Computed values

With r2SCAN, we obtain for IrPdY2 [P4/mmm, #123] a spectral width of the indefinite-permittivity range of 0.00 eV and a mean ε2 over 800–2500 nm (interband only, no Drude term) of 29.
Calculations on Sr2AcSbO6 [P21/c] with r2SCAN yield a mean Bader effective charge QB of Sr of 1.61 e, a mean Bader effective charge QB of Ac of 2.24 e, a mean Bader effective charge QB of Sb of 3.02 e and a mean Bader effective charge QB of O of -1.41 e.